{"formula": "B-Ta2O5", "case": "Cu_Ta, 1 of 12 replaced", "xc": "rev-vdW-DF2", "computed largest eigenvalue gap in the neighborhood of the Fermi level [eV]": 2.938, "computed electronic gap between occupied and empty levels [eV]": 0.062, "measured": "undoped Ta2O5 (phase not stated): band gap = 3.9 eV"}
{"formula": "monoclinic Li5C9PO10", "sg": "Cm", "case": "middle impurity pair", "xc": "DFT-HSE06", "computed largest eigenvalue gap in the neighborhood of the Fermi level [eV]": 3.091, "computed electronic gap between occupied and empty levels [eV]": 3.091, "energy change ΔE on forming the pair from isolated defects [eV]": -1.419}
{"formula": "Zr2TaNbSe4Te4", "sg": "C2/m", "xc": "PET-OMAD-S (machine-learned potential)", "remark": "doubtful: it includes the strain energy of another functional's geometry", "excess enthalpy over a mechanical mixture of P-3m1 ZrTaSe2Te2 and P-3m1 ZrNbSe2Te2 [meV per atom]": -0.116}
{"formula": "Rh2Cu5", "sg": "P-1", "case": "neutral H interstitial, 28-atom cell", "xc": "DFT-r2SCAN", "electronic density of states near the Fermi level (within about 0.4 eV) [states/eV per atom]": 0.846}
{"formula": "monoclinic Y6AuSe5", "sg": "C2/m", "xc": "r2SCAN+SOC", "electronic density of states near the Fermi level (within about 0.4 eV) [states/eV per atom]": 0.349}
{"formula": "Zr4CuP", "sg": "P4/mcc", "case": "neutral P-on-Cu antisite, 24-atom cell", "xc": "DFT-PBEsol", "electronic density of states near the Fermi level (within about 0.4 eV) [states/eV per atom]": 0.835}
{"formula": "tetragonal ordered Zr0.5Ti0.5SiO4", "sg": "I-4m2", "xc": "DFT-HSE06", "a [angstrom]": 6.461, "lattice constant c [angstrom]": 5.906, "mass per unit volume [g/cc]": 4.354, "mean nearest-neighbor separation [angstrom]": 1.694, "average distance from Ti to its 8 nearest neighbors [angstrom]": 2.114}
{"formula": "CdCl2", "sg": "R-3m", "case": "sheet, 5 layers", "xc": "vdW-DF-cx", "electron affinity (EA) [eV]": 4.4}